DFT-HSE06 run on TiB (Pnma) finished: average DOS within approximately ±0.2 eV of the Fermi level = 0.336 states/eV per atom